DFT results

α-GaN, tantalum at an interstitial site ($\mathrm{Ta_{i}}$), net spin 1 μB at charge +4 and 0 μB at charge +3, in a metastable form at charge +4 by HISS (remark: the same atoms are lower as another defect; an unsure charge correction; such values missed their lab check) → relaxation energy (charge +4, from the geometry of charge +3) 0.78 eV, Huang Rhys factor (charge +4, from the geometry of charge +3) 24, effective phonon energy (charge +4, along the +4/+3 configuration coordinate) 28 meV, relaxation energy (charge +3, from the geometry of charge +4) 0.84 eV, Huang Rhys factor (charge +3, from the geometry of charge +4) 26, effective phonon energy (charge +3, along the +4/+3 configuration coordinate) 29 meV
zincite (ZnO), arsenic substituting for zinc ($\mathrm{As_{Zn}}$), net spin 0 μB at charge +3 and 1 μB at charge +2 by HISS (remark: one charge is never the lowest (negative U); such values missed their lab check) → relaxation energy (charge +3, from the geometry of charge +2) 1.97 eV, Huang Rhys factor (charge +3, from the geometry of charge +2) 40, effective phonon energy (charge +3, along the +3/+2 configuration coordinate) 48 meV, effective phonon energy (charge +2, along the +3/+2 configuration coordinate) 36 meV, emission width at 0 K (hole capture at charge +2) 0.71 eV
wurtzite AlN in P6$_{3}$mc, lithium substituting for aluminum ($\mathrm{Li_{Al}}$), net spin 3 μB at charge +1 and 2 μB at charge 0, in a metastable form at charge 0 by HSE06 hybrid DFT (remark: the spin is unsure; such values missed their lab check) → relaxation energy (charge +1, from the geometry of charge 0) 0.65 eV, Huang Rhys factor (charge +1, from the geometry of charge 0) 10, effective phonon energy (charge +1, along the +1/0 configuration coordinate) 53 meV, relaxation energy (charge 0, from the geometry of charge +1) 0.71 eV, Huang Rhys factor (charge 0, from the geometry of charge +1) 10, effective phonon energy (charge 0, along the +1/0 configuration coordinate) 59 meV
diamond cubic Si, substitutional platinum impurity neighboring a substitutional sulfur impurity ($\mathrm{Pt_{Si}}$–$\mathrm{S_{Si}}$), net spin 1 μB at charge +1 and 2 μB at charge 0 by r2SCAN meta-GGA (remark: the spin is unsure; from an extrapolated curve; such values missed their lab check) → relaxation energy (charge +1, from the geometry of charge 0) 0.09 eV, Huang Rhys factor (charge +1, from the geometry of charge 0) 4.1
monoclinic HfO$_{2}$ in P2$_{1}$/c, tin substituting for hafnium neighboring lithium at an interstitial site ($\mathrm{Sn_{Hf}}$–$\mathrm{Li_{i}}$), net spin 0 μB at charge +1 and 1 μB at charge 0 by r2SCAN meta-GGA (remark: one charge is never the lowest (negative U); such values missed their lab check) → relaxation energy (charge +1, from the geometry of charge 0) 1.27 eV, Huang Rhys factor (charge +1, from the geometry of charge 0) 25, effective phonon energy (charge +1, along the +1/0 configuration coordinate) 46 meV, effective phonon energy (charge 0, along the +1/0 configuration coordinate) 39 meV
ordered Hf$_{0.5}$Zr$_{0.5}$O$_{2}$ in Pc, fluorine substituting for oxygen ($\mathrm{F_{O}}$), on the O site with 1 Hf + 2 Zr neighbours at a mean 2.11 Å, net spin 0 μB at charge +1 and 1 μB at charge 0, in a metastable form at charge +1 by DD-r2SCAN (remark: such values missed their lab check) → relaxation energy (charge +1, from the geometry of charge 0) 1.04 eV, Huang Rhys factor (charge +1, from the geometry of charge 0) 21, effective phonon energy (charge +1, along the +1/0 configuration coordinate) 43 meV, effective phonon energy (charge 0, along the +1/0 configuration coordinate) 39 meV
alpha-Al$_{2}$O$_{3}$, molybdenum substituting for aluminum ($\mathrm{Mo_{Al}}$), net spin 0 μB at charge +3 and 1 μB at charge +2 by r2SCAN meta-GGA (remark: such values missed their lab check) → relaxation energy (charge +3, from the geometry of charge +2) 1.06 eV, Huang Rhys factor (charge +3, from the geometry of charge +2) 14, effective phonon energy (charge +3, along the +3/+2 configuration coordinate) 67 meV, relaxation energy (charge +2, from the geometry of charge +3) 1.10 eV, Huang Rhys factor (charge +2, from the geometry of charge +3) 14, effective phonon energy (charge +2, along the +3/+2 configuration coordinate) 68 meV
alpha-quartz SiO$_{2}$, nitrogen substituting for oxygen neighboring lithium at an interstitial site ($\mathrm{N_{O}}$–$\mathrm{Li_{i}}$), net spin 1 μB at charge -1 and 0 μB at charge -2, in a metastable form at charge -1 by r2SCAN meta-GGA (remark: one charge is never the lowest (negative U); the pair isn't bound at some charges; from an extrapolated curve; such values missed their lab check) → relaxation energy (charge -2, from the geometry of charge -1) 4.18 eV
zinc-blende GaAs, tantalum at an interstitial site ($\mathrm{Ta_{i}}$), net spin 3 μB at charge +2 and 2 μB at charge +1 by HISS (remark: such values missed their lab check) → relaxation energy (charge +2, from the geometry of charge +1) 0.23 eV, Huang Rhys factor (charge +2, from the geometry of charge +1) 15, effective phonon energy (charge +2, along the +2/+1 configuration coordinate) 14 meV, relaxation energy (charge +1, from the geometry of charge +2) 0.21 eV, Huang Rhys factor (charge +1, from the geometry of charge +2) 12, effective phonon energy (charge +1, along the +2/+1 configuration coordinate) 17 meV
MgO in Fm$\bar{3}$m, carbon substituting for oxygen ($\mathrm{C_{O}}$), net spin 2 μB at charge +2 and 3 μB at charge +1 by HISS (remark: one charge is never the lowest (negative U); a lower electronic state was found; such values missed their lab check) → relaxation energy (charge +1, from the geometry of charge +2) 5.23 eV
cubic Y$_{2}$O$_{3}$, tin substituting for yttrium ($\mathrm{Sn_{Y}}$), on the Y site with 6 O neighbours at a mean 2.28 Å, net spin 1 μB at charge 0 and 0 μB at charge -1 by DD-r2SCAN (remark: one charge is never the lowest (negative U); such values missed their lab check) → relaxation energy (charge 0, from the geometry of charge -1) 1.49 eV, Huang Rhys factor (charge 0, from the geometry of charge -1) 36, effective phonon energy (charge 0, along the 0/-1 configuration coordinate) 38 meV, relaxation energy (charge -1, from the geometry of charge 0) 1.46 eV, Huang Rhys factor (charge -1, from the geometry of charge 0) 37, effective phonon energy (charge -1, along the 0/-1 configuration coordinate) 35 meV
4H-SiC in P63mc, Ru on Si's site, on the hexagonal site of Si, net spin 1 μB at charge +1 and 0 μB at charge 0 by HISS (remark: such values missed their lab check) → relaxation energy (charge +1, from the geometry of charge 0) 0.26 eV, Huang Rhys factor (charge +1, from the geometry of charge 0) 3.1, effective phonon energy (charge +1, along the +1/0 configuration coordinate) 73 meV, relaxation energy (charge 0, from the geometry of charge +1) 0.26 eV, Huang Rhys factor (charge 0, from the geometry of charge +1) 3.1, effective phonon energy (charge 0, along the +1/0 configuration coordinate) 74 meV
anatase TiO$_{2}$, yttrium substituting for titanium ($\mathrm{Y_{Ti}}$), net spin 2 μB at charge +1 and 1 μB at charge 0 by r2SCAN meta-GGA (remark: the same atoms are lower as another defect; from an extrapolated curve; such values missed their lab check) → relaxation energy (charge +1, from the geometry of charge 0) 0.91 eV, Huang Rhys factor (charge +1, from the geometry of charge 0) 23
cassiterite (SnO$_{2}$), zinc substituting for tin ($\mathrm{Zn_{Sn}}$), net spin 1 μB at charge -1 and 0 μB at charge -2 by HISS (remark: such values missed their lab check) → relaxation energy (charge -1, from the geometry of charge -2) 1.38 eV, Huang Rhys factor (charge -1, from the geometry of charge -2) 44, effective phonon energy (charge -1, along the -1/-2 configuration coordinate) 27 meV, relaxation energy (charge -2, from the geometry of charge -1) 1.44 eV, Huang Rhys factor (charge -2, from the geometry of charge -1) 41, effective phonon energy (charge -2, along the -1/-2 configuration coordinate) 31 meV
monoclinic ZrO$_{2}$ in P2$_{1}$/c, nickel substituting for zirconium ($\mathrm{Ni_{Zr}}$), net spin 2 μB at charge +2 and 1 μB at charge +1, in a metastable form at charge +1 by HISS (remark: the same atoms are lower as another defect; such values missed their lab check) → relaxation energy (charge +2, from the geometry of charge +1) 1.28 eV, Huang Rhys factor (charge +2, from the geometry of charge +1) 32, effective phonon energy (charge +2, along the +2/+1 configuration coordinate) 36 meV, relaxation energy (charge +1, from the geometry of charge +2) 1.35 eV, Huang Rhys factor (charge +1, from the geometry of charge +2) 31, effective phonon energy (charge +1, along the +2/+1 configuration coordinate) 39 meV
β-Si$_{3}$N$_{4}$, magnesium substituting for silicon neighboring a silicon-on-nitrogen antisite ($\mathrm{Mg_{Si}}$–$\mathrm{Si_{N}}$), on the N site with 3 Si neighbours at a mean 1.74 Å, net spin 1 μB at charge +2 and 0 μB at charge +1, in a metastable form at charge +1 by HSE06 hybrid DFT (remark: it has rearranged away from the named sites; a lower electronic state was found; such values missed their lab check) → relaxation energy (charge +2, from the geometry of charge +1) 0.93 eV, Huang Rhys factor (charge +2, from the geometry of charge +1) 29, effective phonon energy (charge +2, along the +2/+1 configuration coordinate) 26 meV, relaxation energy (charge +1, from the geometry of charge +2) 0.94 eV, Huang Rhys factor (charge +1, from the geometry of charge +2) 22, effective phonon energy (charge +1, along the +2/+1 configuration coordinate) 35 meV
beta-Ga$_{2}$O$_{3}$ in C2/m, cadmium substituting for gallium ($\mathrm{Cd_{Ga}}$), on the Ga site with 6 O neighbours at a mean 2.00 Å, net spin 2 μB at charge +1 and 1 μB at charge 0 by HSE06 hybrid DFT (remark: such values missed their lab check) → relaxation energy (charge +1, from the geometry of charge 0) 0.66 eV, Huang Rhys factor (charge +1, from the geometry of charge 0) 14, effective phonon energy (charge +1, along the +1/0 configuration coordinate) 33 meV, relaxation energy (charge 0, from the geometry of charge +1) 0.74 eV, Huang Rhys factor (charge 0, from the geometry of charge +1) 15, effective phonon energy (charge 0, along the +1/0 configuration coordinate) 38 meV